First-principles data

## Si(100)-(2×1) surface with one OH and one H per dimer (all OH on one side of the dimer row) after substitution of F for OH at 0.8 sites/nm², recoil ejection of SiF from the surface, recoil: 8.701 eV to whole SiF, direction: outward normal, Si-Si bonds to surface: 3, depth of group's Si below highest atom: 2.11 Å, cell: 1.18 nm², temperature: 0 K, one trajectory
r2SCAN molecular dynamics results
restoring force on SiF at 101.8 fs: 0.91 eV/Å
restoring force on SiF at 128.8 fs: 0.49 eV/Å